Compound	Symmetry	Functional	Elastic constant C44 [GPa]	Poisson's ratio (Hill average)	Longitudinal speed of sound in a polycrystal [km/s]	Transverse speed of sound in a polycrystal [km/s]	Elastic Debye temperature [K]
Sr₂CaO₃ (strontium calcium oxide)	P3̄m1, trigonal	rigid-ion Morse (force field)	65.93	0.270	5.742	3.224	425.9